TASK gives an O vacancy near the interface of a-HfO2 on ML WS2 (2.1 Å into the amorphous HfO2 from interface 1, at a site bonded to 3 Hf) (remark: one site in one model; shallow levels aren't counted; a lower structure may be missing) a charge state stable throughout the bandgap of single-layer WS2 of 2 e.